Simulation summary

tetragonal Ta3Mo2 (P4/mmm) / r2SCAN / unit-cell edge length a 3.225 Å / c lattice constant 16.26 Å
Ba2Si (Pnma), (010) surface, 10.5 Å film / SevenNet-0+D3(BJ) (machine-learned potential) / surface energy per unit area 0.4 J m-2